{"compound": "KTl", "space_group": "P6_3/mmc", "system": "holes in the valence band", "method": "r2SCAN+SOC", "remark": "The undoped crystal's own electrons and holes change the coefficient by 10 μV/K or more up to 10²⁰ per cm³ at 300 K, up to 10²⁰ at 600 K and up to 10²⁰ at 900 K, and the second set's often at heavier doping and lower temperature too. Those values, of which some even have their sign reversed, hang on the overlap, and on giving electrons and holes the same relaxation time. r2SCAN can close a real gap. HSE06 gives these bands no gap", "Seebeck coefficient S at T = 900 K and doping concentration 1e+18 cm⁻³ [μV/K]": -1, "Seebeck coefficient S at T = 900 K and doping concentration 1e+19 cm⁻³ [μV/K]": 4, "Seebeck coefficient S at T = 900 K and doping concentration 1e+20 cm⁻³ [μV/K]": 51, "Seebeck coefficient S at T = 900 K and doping concentration 1e+21 cm⁻³ [μV/K]": 108}
{"compound": "B2 ZrZn", "system": "CB electrons", "method": "r2SCAN+SOC", "remark": "The undoped crystal's own electrons and holes change the coefficient by 10 μV/K or more up to 10²⁰ per cm³ at 300 K, up to 10²¹ at 600 K and up to 10²¹ at 900 K, and the second set's often at heavier doping and lower temperature too. Those values, of which some even have their sign reversed, hang on the overlap, and on giving electrons and holes the same relaxation time. HSE06 gives these bands no gap", "Seebeck coefficient S at T = 900 K and doping concentration 1e+18 cm⁻³ [μV/K]": 5, "Seebeck coefficient S at T = 900 K and doping concentration 1e+19 cm⁻³ [μV/K]": 4, "Seebeck coefficient S at T = 900 K and doping concentration 1e+20 cm⁻³ [μV/K]": 0, "Seebeck coefficient S at T = 900 K and doping concentration 1e+21 cm⁻³ [μV/K]": -43}